{"compound": "Bi₅In₆Sb", "space_group": "Pmm2", "system": "(001)-plane biaxial strain: -1%", "method": "PBE", "calculated band gap [eV]": 0.00}